Mo2Nb2Se5S (Pm), biaxial ε_∥ = +2.4%, (001) plane / vdW-DF-cx (remark: doubtful: the average over energy may be far from the value at the Fermi level itself, and can even change the other way) / density of states within about 0.2 eV of the Fermi level: 0.417 states/eV per atom
HfN (P63/mmc), +1.2% strain applied along the [0001] axis / revPBE / density of states within about 0.2 eV of the Fermi level: 0.282 states/eV per atom / energy relative to the unstrained cell: 2.513 meV/atom / uniaxial stress, positive in tension: 5.749 GPa
PtNi3Cu2Al4 (P3m1), +1% biaxial strain in the (10-10) plane, other dimensions held / PBEsol / density of states within about 0.2 eV of the Fermi level: 0.520 states/eV per atom / energy relative to the unstrained cell: 2.777 meV/atom / mean in-plane stress, positive in tension: 3.304 GPa
ZnCdTe2 (I4/mcm) / PBE / density of states within about 0.2 eV of the Fermi level: 0.578 states/eV per atom
Ti3BaO6 (P4/mmm) / TPSS / density of states within about 0.2 eV of the Fermi level: 0.316 states/eV per atom / spin polarisation near the Fermi level: 53.14 % / largest spin moment on one atom: 1.513 μB
NiPd3Co4 (Amm2), (001) plane strained biaxially by -3%, remaining dimensions unchanged / WC / density of states within about 0.2 eV of the Fermi level: 0.924 states/eV per atom / spin polarisation near the Fermi level: -69.18 % / largest spin moment on one atom: 1.778 μB
monoclinic CoGe (C2/m), +1.5% shear strain between [010] and [100] / PBEsol / density of states within about 0.2 eV of the Fermi level: 0.564 states/eV per atom / energy relative to the unstrained cell: 0.988 meV/atom / shear stress: 1.641 GPa
AuNiCd2Pb2 (F222) / AM05 (remark: doubtful) / density of states within about 0.2 eV of the Fermi level: 0.522 states/eV per atom
Co3RhFe4 (P4/mmm), biaxial ε_∥ = -3.6%, (001) plane / r2SCAN / density of states within about 0.2 eV of the Fermi level: 0.500 states/eV per atom / spin polarisation near the Fermi level: -51.37 % / largest spin moment on one atom: 3.039 μB
Ni2Sc2N3Cl3 (P-6m2) / LDA (remark: doubtful) / density of states within about 0.2 eV of the Fermi level: 0.412 states/eV per atom / spin polarisation near the Fermi level: 30.94 %
GeVCSn (Pmm2), on the lattice of GeSiCSn / optB86b-vdW / density of states within about 0.2 eV of the Fermi level: 0.612 states/eV per atom / mean Fermi velocity: 3.838 10⁵ m/s
Li2NbBiSe6 (R-3), at 3 GPa / r2SCAN / density of states within about 0.2 eV of the Fermi level: 0.497 states/eV per atom
rock-salt ScSb (Fm-3m), -1% strain applied along the [001] axis / PBE / density of states within about 0.2 eV of the Fermi level: 0.181 states/eV per atom / mean Fermi velocity: 7.065 10⁵ m/s
GaInPSb (P3m1), (0001) plane strained biaxially by +2%, remaining dimensions unchanged / PBE / density of states within about 0.2 eV of the Fermi level: 0.150 states/eV per atom / energy relative to the unstrained cell: 7.282 meV/atom / mean in-plane stress, positive in tension: 1.949 GPa / mean Fermi velocity: 3.065 10⁵ m/s
PbHgTe2 (R-3m), at 4 GPa / r2SCAN / density of states within about 0.2 eV of the Fermi level: 0.318 states/eV per atom / mean Fermi velocity: 7.100 10⁵ m/s
Pd3MoSi4 (Pm), pressure: 8 GPa / PBE / density of states within about 0.2 eV of the Fermi level: 0.409 states/eV per atom